crystal	case	method	remark	result
SiH₃SiH₂SiH₂* on NiSi(010) (Ni/Si termination, cell with b < a < c)	-	RPBE//rev-vdW-DF2	the same calculation in rev-vdW-DF2 missed its lab check; an adsorbate has partly split	formation energy ΔEf with respect to gaseous SiH₄ and H₂ -0.75 eV
Hf(CpH)Cl adsorbed on Hf/N-terminated HfN(100)	-	optB88-vdW//rev-vdW-DF2	the same calculation in rev-vdW-DF2 missed its lab check	formation energy referenced to solid Hf and gas-phase CH₄, HCl and H₂ 2.15 eV
In substituting for Hf near the a-HfO₂/a-InGa₃Zn₂O₈ interface	5.7 Å deep into the amorphous HfO₂ from interface 2, 7-fold coordinated by O, Fermi level at a-InGa₃Zn₂O₈ VBM, tetragonal In and hcp Hf as references	r2SCAN meta-GGA	one site in one model; includes a wider rearrangement of the stack; not checked against measurements	ΔEf, charge state -1 7.58 eV
CH adsorbed on N-precovered Ir(111) with 3.9 N atoms per nm²	1.03 nm² of surface per periodic cell	optB88-vdW//rev-vdW-DF2	the same calculation in rev-vdW-DF2 missed its lab check on clean surfaces	formation energy ΔEf with respect to gaseous CH₄ and H₂ 0.91 eV; shift in adsorption energy vs. the clean surface (positive if weaker) 0.42 eV
near-interface H_i at the GaN(0001)/Al₂SiO₅ interface	1.8 Å into the GaN from interface 1, the Ga face, (0001), of GaN against Al2SiO5, bonded to 1 N at charge +1, bonded to 1 Ga at charge -1, Fermi level at the VBM of GaN, against H2 molecules	HSE06 hybrid DFT	one site in one model; its depth differs with its charge; not checked against measurements	ΔEf, charge state -1 4.15 eV
interstitial molecular N₂ in amorphous gallium zinc oxide (Ga:Zn = 2:1)	relative to N₂ gas with EF at the conduction band minimum, for a void-adjacent site whose q = 0 configuration is molecular N₂ with neither N metal-bound	HISS	a learned potential made the glass; not checked against measurements; without dispersion; one site in one model	ΔEf (charge 0) 0.88 eV
BHOC(CF₃)(CHC(CF₃)(O))/Rh(100)	-	optB88-vdW//rev-vdW-DF2	the same calculation in rev-vdW-DF2 missed its lab check; some starts fell apart, so it may be short-lived	E_form relative to BH₃, H₂O, CH₄, HF and H₂ gases 5.60 eV
CHNH2 adsorbed on Al-terminated D023-ZrAl3(110)	-	optB88-vdW//rev-vdW-DF2	the same calculation in rev-vdW-DF2 missed its lab check	formation energy (gas-phase references: CH₄, NH₃, H₂) 1.18 eV
interstitial H near the interface of amorphous La2O3 on amorphous HfO2	3.8 Å into the amorphous HfO2 from interface 1, bonded to 1 O at charge +1, bonded to 2 Hf + 2 La at charge -1, Fermi level at the VBM of amorphous La2O3, against H2 molecules	HSE06 hybrid DFT	one site in one model; not checked against measurements	ΔEf, charge state 0 2.63 eV
fluorine interstitial in low-density a-InGaZnO₄ with a density of 5.53 g cm⁻³	site in which it sits as a fluoride ion with charge -1, bond lengths to Ga, Zn, In of 2.03, 2.27, 2.58 Å from F, Fermi level at E_CBM, μ_F = ½E_tot(F₂)	HSE06 (relaxed in HSE06)	a learned potential made the glass; not checked against measurements; one site in one model; includes a lasting rearrangement of the glass	ΔEf (charge -1) -3.02 eV
SiHI2 adsorbed on Si-terminated Mo3Si(110) precovered with 4.4 Cl per nm²	1.35 nm² cell	r²SCAN+rVV10//rev-vdW-DF2	the same calculation in rev-vdW-DF2 missed its lab check on clean surfaces; the layer rearranges into a higher form than its reference, and a lower one may exist	formation energy (gas-phase references: HI, SiH₄, H₂) -3.37 eV
SiHCl₂* on CoSi₂(111) (Si-terminated) with 9.0 Cl per nm² pre-adsorbed	1.12 nm² of surface per periodic cell	RPBE//rev-vdW-DF2	the same calculation in rev-vdW-DF2 missed its lab check on clean surfaces; may include a further rebuilding of the surface	formation energy (gas-phase references: HCl, SiH₄, H₂) 1.29 eV; shift in adsorption energy vs. the clean surface (positive if weaker) 3.03 eV